{"compound": "trigonal In₃GaTeSe₃", "space_group": "No. 156", "system": "Bi_Te, 1 in 4", "method": "PBE+D3(BJ)", "remark": "doubtful: the moment doesn't fit the electron count, so bands are partly filled on this k-mesh", "net spin magnetization integrated over the cell [μ_B]": 0.668, "largest atomic spin magnetic moment [μ_B]": 0.181}
{"compound": "trigonal InGaAs₂", "space_group": "No. 156", "system": "Ge_As (next to 1 Ga and 3 In), 1 in 18", "method": "WC", "remark": "doubtful", "net spin magnetization integrated over the cell [μ_B]": 0.478, "largest atomic spin magnetic moment [μ_B]": 0.036}